First-principles data

dissociation of adsorbed N$_{2}$H$_{4}$ into adsorbed NH$_{2}$NH and H on the Rh(111) surface precovered with 1.9 MeCp ligands per nm², 1.57 nm² cell
functional: rev-vdW-DF2
remark: not checked against measurements
reaction energy with each species adsorbed separately: -0.41 eV

dissociation of adsorbed NH$_{2}$ into adsorbed NH and H on N-covered, Si-terminated tetragonal WSi$_{2}$(112) (7.2 N nm⁻²), 1.24 nm² cell
functional: rev-vdW-DF2
remark: not checked against measurements; the surface itself rearranges
reaction energy with each species adsorbed separately: -0.03 eV

H-terminated Ge(001)-(2×1) except at the reaction site, reaction SiH2Cl2(g) → SiH2Cl* + Cl* (dissociative adsorption; SiH2Cl goes to the Ge atom and Cl to the Ga atom) at the two atoms of one dimer (bare Ge and bare Ga), 2.56 nm² cell
functional: HSE06-D3(BJ)//r2SCAN+rVV10
remark: not checked against measurements; its electronic state is in doubt
energy of reaction, from isolated reactants to product: -1.27 eV

RuAl(110) with 4.0 F per nm² on the terrace, etch step *RuF3 + *F → RuF4(g) (the Ru is an adatom, and takes F from the terrace), 1.00 nm² cell
functional: RPBE//r2SCAN+rVV10
remark: not checked against measurements; its electronic state is in doubt; r2SCAN+rVV10's magnetism here may be an artefact; the open-shell product is less sure
reaction energy to the separated products: 3.98 eV
energy change on desorption of the gaseous product: 2.83 eV

reaction AlH(CH3)2* → AlH(CH3)* + CH3* on Al-terminated γ-TiAl(110) precovered with 17.5 Al per nm², 1.37 nm² cell
functional: optB88-vdW//rev-vdW-DF2
remark: this method puts whole depositions too far uphill; an adsorbed state may be short-lived
reaction energy with each species adsorbed separately: 0.17 eV

surface step Ir(CH$_{2}$CHCH$_{2}$)* + H* → Ir* + CH$_{3}$CHCH$_{2}$* on the Ir(100) surface
functional: r2SCAN+rVV10//rev-vdW-DF2
remark: this method puts whole depositions too far uphill
reaction energy with each species adsorbed separately: 0.69 eV

reaction C2* → 2 C* on Al/Cu-terminated η2-CuAl(001) (axes b < c < a)
functional: r2SCAN+rVV10//rev-vdW-DF2
remark: not checked against measurements
reaction energy with each species adsorbed separately: 1.14 eV

Ge(110), with one H on each top Ge atom, etch step (*Ge)(*GeH)GeCl2 + Cl(g) → (*GeH)GeCl3 + *Ge• (Cl• breaking the Ge-Ge back bond; once the site has reacted with 1 HCl), 1.36 nm² cell
functional: HSE06-D3(BJ)//r2SCAN+rVV10
remark: not checked against measurements; without the halogen atom's spin-orbit coupling
reaction energy referenced to the separated reactants: -2.56 eV

clean GaP(110), etch step *PH + HBr(g) → Br (on 1 Ga) + *PH-H (HBr splitting its H-Br bond; once the site has reacted with 1 HBr), 1.25 nm² cell
functional: RPBE//r2SCAN+rVV10
remark: not checked against measurements
reaction energy referenced to the separated reactants: -0.10 eV

dissociation of adsorbed CH$_{3}$C(CH)OH into CH$_{3}$C(CH)O* and H* on Al-terminated NiAl(100)
functional: optB88-vdW//rev-vdW-DF2
remark: not checked against measurements
reaction energy with each species adsorbed separately: -1.71 eV

non-crystalline InGaZnO$_{4}$, reaction Ga-O + HCl → Ga-Cl + H-O of one molecule with one Ga-O bond, lowest found in a search over such bonds
functional: r2SCAN+rVV10
remark: this method missed its lab check on reaction energies; a learned potential made the glass; the search is unsure in glasses with a metal; includes a lasting rearrangement of the glass
reaction energy ΔE referenced to the isolated molecule and the bare glass, negative if favorable: -1.11 eV

the reaction CH3OH* → CH2OH* + H* on Mo(110) precovered with 8.0 O per nm², 1.12 nm² cell
functional: r2SCAN+rVV10//rev-vdW-DF2
remark: not checked against measurements
reaction energy with each species adsorbed separately: -0.04 eV

splitting of surface-bound N$_{2}$H$_{4}$ into 2 surface-bound NH$_{2}$ fragments on ruthenium(0001) with a pre-existing fluorine coverage of 11.8 atoms per nm², 1.02 nm² cell
functional: rev-vdW-DF2
remark: not checked against measurements
reaction energy with each species adsorbed separately: 0.34 eV

the reaction Al(Me-amd)Cl* → Al(Me-amd)* + Cl* on Al-terminated Ni2Al3(10-11), Me-amd: N,N'-dimethylacetamidinate
functional: optB88-vdW//rev-vdW-DF2
remark: this method puts whole depositions too far uphill
reaction energy with each species adsorbed separately: 0.26 eV

otherwise clean Si(001)-2×1, reaction GeH3* → GeH2* + H* (decomposition of an adsorbed fragment; the group's H moves to a surface Si atom that is three or more bonds from its site) at the two atoms of one dimer (Si-GeH3 and Ge-H), 2.36 nm² cell
functional: HSE06-D3(BJ)//r2SCAN+rVV10
remark: not checked against measurements; a bare dimer is flat rather than buckled in some state
reaction energy (ΔE$_{rxn}$): 0.45 eV
reaction energy to the product, at the best site found: -0.97 eV

Si$_{22}$C$_{22}$O$_{33}$H$_{66}$ model of organosilicate glass (SiCOH) with a methyl-to-silicon ratio of 1, reaction Si-CH3 + H2S → Si-SH + CH4 of one molecule with one Si-CH3 bond, at one 1.85 Å bond picked for a low product, with the attacked Si bonded to 2 O and 2 C, and the leaving C to 3 H and 1 Si at angles of 111°, 111° and 112° to the bond
functional: rev-vdW-DF2 on r2SCAN+rVV10 geometries
remark: the same calculation in r2SCAN+rVV10 missed its lab check on reaction energies; the glass is a bond-switching model
overall reaction energy from the separated molecule and glass to the reacted glass and gaseous by-product (negative if exothermic): -0.78 eV

bare (110) face of InP, reaction In(CH3)3(g) → In(CH3)2* + CH3* (dissociative adsorption; In(CH3)2 goes to the P atom and CH3 to the In atom) at two bonded surface atoms (bare In and bare P), 1.47 nm² cell
functional: rev-vdW-DF2//r2SCAN+rVV10
remark: not checked against measurements; other bonds change too
reaction energy ΔE$_{r}$ with respect to the isolated reactants: -1.31 eV

reaction CoCp2* → Co(Cp)* + (Cp)* on Co/Si-terminated CoSi(100)
functional: RPBE//rev-vdW-DF2
remark: this method puts whole depositions too far uphill
reaction energy with each species adsorbed separately: -1.21 eV

low-density amorphous SiO$_{2}$ network, reaction Si-O + H2 → Si-H + H-O of one molecule with one Si-O bond, at one 1.62 Å bond picked as typical, with the attacked Si bonded to 4 O, and the leaving O to 2 Si at an angle of 129° to the bond
functional: r2SCAN on r2SCAN+rVV10 geometries
remark: the same calculation in r2SCAN+rVV10 missed its lab check on reaction energies; the glass is a bond-switching model
reaction energy ΔE referenced to the isolated molecule and the bare glass, negative if favorable: 1.71 eV

clean TiN(100), etch step *NH2 + *NH → *N + NH3(g) (NH3 forming from NH2 and a neighbouring NH; once the site has reacted with 3 HBr), 1.16 nm² cell
functional: r2SCAN+rVV10
remark: not checked against measurements; the initial surface may have a lower form; the reference surface relaxed to a lower form
reaction energy to the separated products: 0.15 eV

non-crystalline CaMgSi$_{2}$O$_{6}$, reaction Ca-O + NH3 → Ca-NH2 + H-O of one molecule with one Ca-O bond, at one 2.36 Å bond picked as typical, with the attacked Ca bonded to 6 O, and the leaving O to 1 Si, 1 Mg and 1 Ca at angles of 104° and 129° to the bond
functional: rev-vdW-DF2 on r2SCAN+rVV10 geometries
remark: the same calculation in r2SCAN+rVV10 missed its lab check on reaction energies; a learned potential made the glass; other bonds change too; the search is unsure in glasses with a metal; the attacked bond doesn't fully break
reaction energy ΔE referenced to the isolated molecule and the bare glass, negative if favorable: 1.87 eV

clean NiO(100), etch step PF3(g) → F (on 1 Ni) + PF2 (on 1 O), which forms POF2, where the POF2 is held as an anion (PF3 breaking its P-F bond), 1.38 nm² cell
functional: ωB97M-V//r2SCAN+rVV10
remark: not checked against measurements; no Hubbard U
reaction energy referenced to the separated reactants: 0.15 eV

reaction Zr(CH3O)(MeCp)2* → Zr(MeCp)2* + CH3O* on Si-terminated ZrSi2(021) (axes c < a < b)
functional: r2SCAN+rVV10//rev-vdW-DF2
remark: this method puts whole depositions too far uphill
reaction energy with each species adsorbed separately: -0.65 eV

CH$_{2}$CCH(a) → CHCCH(a) + H(a) on HfN(100)-Hf/N
functional: optB88-vdW//rev-vdW-DF2
remark: not checked against measurements
reaction energy with each species adsorbed separately: 0.11 eV